Computed values

Q: What does HISS give for substitutional tin (Sn_Zn) near the interface in an amorphous Al2O3-on-InGaZn4O7 stack, both layers amorphous (0.3 Å into the amorphous Al2O3 from interface 2, at a site bonded to 3 O) (remark: one site in one model; shallow levels aren't counted)?
A: The thermodynamically stable charge state with E_F at the valence band maximum of amorphous InGaZn4O7 is 2 e and the q(E_F = E_CBM), a-InGaZn4O7 is 0.00 e.

Q: What does HSE give for substitutional yttrium (Y_Hf) near the interface in an amorphous HfO2-on-InGaZn4O7 stack, both layers amorphous (0.7 Å into the amorphous HfO2 from interface 1, at a site bonded to 5 O) (remark: one site in one model; shallow levels aren't counted)?
A: The thermodynamically stable charge state with E_F at the valence band maximum of amorphous InGaZn4O7 is 1 e and the q(E_F = E_CBM), a-InGaZn4O7 is -1 e.